At the r2SCAN+rVV10 level, P63/mmc Nb2AlC(10-10) on Cmc21 Ag2GeS3(100) (remark: this method failed a lab check: work of separation) shows a work of separation of 1.15 J/m².
According to r2SCAN+rVV10, a tetragonal PdS(110)/orthorhombic YF3(010) stack has a work of separation of 0.32 J/m², a shortest distance across of 2.61 Å and an interface dipole of -0.29 eV.
According to r2SCAN+rVV10, an orthorhombic NaAlF4(010)/orthorhombic Ge2ON2(110) stack has a work of separation of 0.74 J/m², a shortest distance across of 1.96 Å and an interface dipole of -1.43 eV.
According to r2SCAN with HSE06 band edges, Y3Si5 deposited on GaAs(001) (remark: this method failed a lab check: a barrier's change between two contacts on one III–V crystal; this method failed a lab check: a barrier's change between two nitrides or other such compounds on Si or Ge) has an electron barrier of 0.38 eV and a hole barrier of 0.85 eV.